DFT results

clean Cu(111) surface, reaction HfCp(NMe2)3 → Hf(C5H5)(NMe2)2* + NMe2* (HfCp(NMe2)3 = (cyclopentadienyl)tris(dimethylamido)hafnium) at a full inhibitor layer of diethyl sulfide (bound by Et2S → C4H9S* + ½ H2; 2.7 per nm²), 1.48 nm² supercell / r²SCAN+rVV10 (remark: the inhibitors move aside, over an unknown barrier) / Bader charge on the reacting Cu atom in the transition state: 0.20 e / Bader charge on the reacting Hf atom in the transition state: 2.25 e / Bader charge on the reacting N atom in the transition state: -1.10 e